Crystal & Symmetry & Case & Functional & Electronic permittivity with the gap widened to HSE06's & Static permittivity with the gap widened to HSE06's \\
\hline
WB$_2$Se$_2$S$_2$ & P3m1 & carriers: holes & PBEsol, with the gap widened to HSE06's & 8.6 & 9.1 \\